Compound	Symmetry	Case	Functional	Remark	Result
MnNi4	I4/m	interstitial S	r2SCAN	-	volume occupied by a single inserted S atom 18.6 Å³; difference in total cell magnetic moment (with minus without one interstitial S atom) -0.76 μB
CsLaZnS3	Cmcm	-	G0W0@r2SCAN (with r2SCAN's spin-orbit coupling added)	-	theoretical minimum direct band gap (G0W0+SOC) 4.22 eV; theoretical offset of the smallest direct gap above the band gap in G0W0 with SOC 0.00 eV
Ga2GeO5	Pnnm	-	r2SCAN	-	self-trapped hole level depth 2.16 eV; self-trapped hole (STH) binding energy 0.929 eV
Gd4Bi3	I-43d	-	r2SCAN+rVV10	-	magnetic moment 4.43 Bohr magnetons per atom
SrPd3Cu2	P6/mmm	-	r2SCAN+rVV10	-	bulk modulus B_0 120 GPa
tetragonal Mo2N(100) surface	-	-	r2SCAN	-	specific surface energy 2.02 J/m²
ZrVSn	I4/mmm	(001) surface	r2SCAN	-	specific surface energy 1.30 J/m²
V3Cr3Ge2	R32	without spin polarization	r2SCAN	-	shear elastic modulus 132 GPa; Young modulus 331 GPa
SrLaAlO4	I4mm	-	HSE06	-	theoretical band gap 4.56 eV
CuTa2Te4(20-1) surface	C2/m	-	the study of adsorption in HSE06+D4 (starting from r2SCAN's structures)	-	E_ads(O) from HSE06+D4 0.077 eV
PrZn11	I41/amd	-	r2SCAN	-	heat of formation -0.26 eV per atom
Zr2BeAs(100) surface	P21/m	-	r2SCAN	-	electron work function 4.02 eV
Mg3Pt4Ga	I4/mmm	-	r2SCAN	-	shear elastic modulus 75 GPa; Young modulus 194 GPa
Nb4As3(113) surface	Cmcm	-	r2SCAN	-	specific surface energy 1.63 J/m²
cristobalite-type BAsO4(100) surface	I-4	-	r2SCAN	-	specific surface energy 0.66 J/m²
Rh3TlSnS2	R-3m	-	r2SCAN+rVV10	-	crystallographic density D_x 9.21 g/cm³; formation energy with respect to competing phases -28 meV atom⁻¹; E_coh per atom 4.74 eV per atom
Ta5Ge3	I4/mcm	-	r2SCAN	−2.83 eV on another face	E_ad of N using r²SCAN -2.62 eV
Y5Si4	P41212	(201) surface	r2SCAN	-	specific surface energy 1.27 J/m²
K3ScV2O8	P-3m1	-	DD-r2SCANH	-	theoretical band gap 6.18 eV
Sc2Nb3Ge3	Amm2	-	r2SCAN	-	crystallographic density D_x 6.77 g/cm³; formation energy with respect to competing phases 17 meV atom⁻¹; E_coh per atom 5.58 eV per atom; density of states at the Fermi level 0.45 per eV per atom
YMn2B6	Immm	without spin polarization	r2SCAN	-	crystallographic density D_x 5.50 g/cm³; E_coh per atom 5.80 eV per atom; density of states at the Fermi level 0.576 per eV per atom
Cu2TiSe3	C2/m	-	r2SCAN+rVV10	-	bulk modulus B_0 61 GPa
SeOF2	P21	-	DD-r2SCANH with spin-orbit coupling	-	theoretical band gap 7.59 eV
Mg2Co3O8	R-3m	-	r2SCAN	-	degree of elongation of the equilibrium particle shape 1; Wulff shape flatness 1.36; area-weighted mean surface energy from the Wulff construction 1.285 J/m²; formation energy of a 5 nm nanoparticle -1.593 eV per atom; equilibrium morphology sphericity 0.94